Simulation summary

[r²SCAN+rVV10//rev-vdW-DF2] formation of Mo(CO)6* and NH3* from Mo(NH3)(CO)6* on the Mo/N-terminated (001) facet of β-phase Mo2N (remark: this method puts whole depositions too far uphill; the program warned about an electronic state): reaction energy relative to isolated adsorbed species, without coadsorbate interactions = -2.00 eV